{"compound": "TaNO", "space_group": "I41md", "method": "PET-OMat-S (machine-learned potential)", "total-energy difference E − E_P21/c [meV atom⁻¹]": 60.26}
{"compound": "cubic ZrO2", "space_group": "Fm-3m", "method": "DFT (PBEsol)", "total-energy difference E − E_P21/c [meV atom⁻¹]": 47.94}